Computed values

SOGGA run on YRuGa [P-6m2], neutral Y vacancy, 36-atom cell, from the pure elements (remark: doubtful: it includes the strain energy of another functional's geometry) finished: formation enthalpy = 4.24 eV
MACE-MPA-0 (machine-learned potential) run on In3GaP2Sb2 [R3m, #160], Ga_In⁰ defect (next to 4 P), 32-atom cell, from the pure elements finished: formation enthalpy = -0.01 eV
r2SCAN run on Ga5N2P2Sb [Cm], neutral P vacancy (site 2 of 2), 30-atom cell, from the pure elements finished: formation enthalpy = 2.87 eV
optB86b-vdW run on Ni2AgAl3 [P3m1], neutral Ni-on-Ag antisite, 24-atom cell, from the pure elements (remark: doubtful: it includes the strain energy of another functional's geometry) finished: formation enthalpy = -0.24 eV